Computed values

free-standing (010) slab of polar orthorhombic (Pca21) ZrO2 with 2 cation layers, polar c axis, bare surfaces / LDA on r2SCAN+rVV10 geometries (remark: not checked against measurements) / bulk energy of the parent phase with respect to monoclinic P21/c bulk 40.1 meV per cation
alpha-Al2O3 [R-3c], Ca on Al's site, in the growth that favours it most, with chemical potentials relative to the elements of -5.62 eV for Ca and -6.62 eV for Al / r2SCAN with HSE06 band edges + a polaron self-interaction correction (remark: not checked against measurements) / formation energy at the VBM for charge state 0 3.70 eV
gas-phase ion-pair formation e⁻ + MgCl(OEt) → Mg(OEt)⁺ + Cl⁻ + e⁻ / ωB97M-V//ωB97X-D3(BJ) (remark: not checked against measurements) / thermochemical threshold E_th(0 K) 8.48 eV
amorphous In-Ga-O with In:Ga = 3:1, O atom (bonded to 2 In and 1 Ga; 3.81 Å from the defect) at an O vacancy (charge +2; the missing O was bonded to 2 In and 2 Ga; nearest metals In at 2.2 Å, Ga at 2.4 Å, In at 2.5 Å, Ga at 2.6 Å and Ga at 3.4 Å) / DFT-r2SCAN (remark: such values missed their lab check; a learned potential made the glass; includes a lasting rearrangement of the glass) / C_Q (e²qQ/h) of ¹⁷O 4.48 MHz / η (EFG) 0.08